Simulation summary

At the PBEsol level, Cs2AuI [P4/mmm] (remark: without LO-TO splitting) shows a highest optical phonon frequency at Γ of 72 1/cm.
According to PBEsol+D3(BJ), RbKMgH4 [I4mm] (at 5 GPa) has a calculated band-gap energy of 3.34 eV.